Ir1 O2 in P42/mnm, Co diffusion via vacancies, substitutional on the Ir site, paired with V_Ir
functional: r2SCAN
remark: not checked against measurements; a lower path may be missing; activation energies built on it missed their lab check
migration barrier (along [1-10]): 4.30 eV
upper bound on the migration barrier (in all three dimensions): 4.49 eV
top of the highest hop in which the guest moves (above the lowest guest-vacancy pair): 2.36 eV

Ru in P63/mmc, Sc migration by the vacancy mechanism, on Ru's site, paired with a vacancy of Ru
functional: PBEsol on r2SCAN geometries
remark: not checked against measurements
migration barrier (in all three dimensions): 2.33 eV
top of the highest hop in which the guest moves (above the lowest guest-vacancy pair): 0.37 eV
solute-vacancy binding energy (positive if they attract): 0.40 eV

Nb1 Si2 in P6222, Rh diffusion via vacancies, substitutional on the Si site, paired with V_Si
functional: RPBE on r2SCAN geometries
remark: not checked against measurements; activation energies built on it missed their lab check
migration barrier (along [001]): 1.06 eV
upper bound on the migration barrier (in all three dimensions): 1.32 eV
top of the highest hop in which the guest moves (above the lowest guest-vacancy pair): 1.06 eV

Mo in Im-3m, Bi diffusion via vacancies, substitutional on the Mo site, paired with V_Mo
functional: optB86b-vdW on r2SCAN geometries
remark: not checked against measurements
migration barrier (in all three dimensions): 1.79 eV
top of the highest hop in which the guest moves (above the lowest guest-vacancy pair): 0.31 eV
solute-vacancy binding energy (positive if they attract): 0.94 eV

C2 Si1 Ti3 in P63/mmc, Ca diffusion via vacancies, substitutional on the Si site, paired with V_Si
functional: RPBE on r2SCAN geometries
remark: not checked against measurements; activation energies built on it missed their lab check
migration barrier (within the (001) plane): 0.86 eV
top of the highest hop in which the guest moves (above the lowest guest-vacancy pair): 0.78 eV

diffusion of the N vacancy along the Σ7 (321)[-111] symmetric tilt grain boundary in rock-salt TiN
functional: r2SCAN
remark: not checked against measurements
migration barrier (along [-111]): 2.76 eV
migration barrier (along [1-45]): 2.76 eV
migration barrier in the easiest direction minus the bulk's: -1.02 eV
migration barrier in the easiest direction minus the bulk's, plus the segregation energy: -1.42 eV

C1 Ta1 in Fm-3m, Pd diffusion via vacancies, substitutional on the C site, paired with V_C
functional: optB86b-vdW on r2SCAN geometries
remark: not checked against measurements; activation energies built on it missed their lab check
migration barrier (in all three dimensions): 3.27 eV
top of the highest hop in which the guest moves (above the lowest guest-vacancy pair): 2.81 eV

NiSi2 in Fm-3m, Bi migration by the vacancy mechanism, on Si's site, paired with a vacancy of Si
functional: optB86b-vdW on r2SCAN geometries
remark: not checked against measurements; an upper bound; activation energies built on it missed their lab check
migration barrier (in all three dimensions): 1.43 eV
top of the highest hop in which the guest moves (above the lowest guest-vacancy pair): 0.47 eV

Ta in Im-3m, Ga migration by the vacancy mechanism, on Ta's site, paired with a vacancy of Ta
functional: RPBE on r2SCAN geometries
remark: not checked against measurements
migration barrier (in all three dimensions): 0.86 eV
top of the highest hop in which the guest moves (above the lowest guest-vacancy pair): 0.61 eV
solute-vacancy binding energy (positive if they attract): 0.41 eV

Al in Fm-3m, Ti diffusion via vacancies, substitutional on the Al site, paired with V_Al
functional: RPBE on r2SCAN geometries
remark: not checked against measurements
migration barrier (in all three dimensions): 1.45 eV
top of the highest hop in which the guest moves (above the lowest guest-vacancy pair): 1.45 eV
solute-vacancy binding energy (positive if they attract): 0.06 eV

C1 Mo1 in P-6m2, Cd diffusion via vacancies, substitutional on the C site, paired with V_C
functional: optB86b-vdW on r2SCAN geometries
remark: not checked against measurements; an upper bound; activation energies built on it missed their lab check
migration barrier (within the (001) plane): 2.47 eV
upper bound on the migration barrier (in all three dimensions): 4.32 eV
top of the highest hop in which the guest moves (above the lowest guest-vacancy pair): 1.59 eV

Ta2N in P-31m, Be migration by the interstitial mechanism
functional: PBEsol on r2SCAN geometries
remark: not checked against measurements
migration barrier (within the (001) plane): 2.31 eV
upper bound on the migration barrier (in all three dimensions): 3.37 eV
solution energy at the highest saddle (against bulk Be): 4.57 eV

Si2 W1 in I4/mmm, W_Si-V_Si pair
functional: r2SCAN
remark: this method missed its lab check on diffusion in compounds; uses lower magnetic states in which it wasn't relaxed
migration barrier (in the basal plane): 1.24 eV

diffusion of the pair of substitutional Cl and a vacancy on Al sites along the coincidence interface of Al3Sc(111) with N-terminated WC-type TaN(0001), 1:4 coincidence cell, rotation angle 0°, TaN strained by -1.6% and -1.6%
functional: PBEsol
remark: the same calculation in r2SCAN missed its lab check; an idealized interface; a lower path may exist
migration barrier (along [10-1]): 1.66 eV
migration barrier (along [-12-1]): 1.66 eV
migration barrier in the easiest direction minus the bulk's: 0.15 eV
migration barrier in the easiest direction minus the bulk's, plus the segregation energy: -0.84 eV

diffusion of the interstitial C along the coincidence interface of RhAl(110) with O-terminated α-quartz SiO2(0001), 10:6 coincidence cell, rotation angle 0°, SiO2 strained by 0.9% and -1.1%
functional: RPBE
remark: the same calculation in r2SCAN missed its lab check; an idealized interface; metastable, as the host can rebuild around the defect
migration barrier (along [001]): 2.36 eV
migration barrier (along [1-10]): 2.17 eV
migration barrier in the easiest direction minus the bulk's: 1.70 eV
migration barrier in the easiest direction minus the bulk's, plus the segregation energy: -1.91 eV

zinc blende CdTe, Cu hopping between interstitial positions, path: the lowest for long-range travel, charge +1
functional: HSE06
remark: not checked against measurements
migration barrier: 0.44 eV